{"compound": "BaLaPd4Sn2 intermetallic", "space_group": "P-6m2, No. 187", "method": "r²SCAN", "reflectance (450 nm) [%]": 39, "reflectance (550 nm) [%]": 40, "reflectance (633 nm) [%]": 39, "reflectance (650 nm) [%]": 41}
{"compound": "Y5Ni3", "space_group": "P63/mcm", "method": "r²SCAN", "reflectance (450 nm) [%]": 57, "reflectance (550 nm) [%]": 53, "reflectance (633 nm) [%]": 55, "reflectance (650 nm) [%]": 54}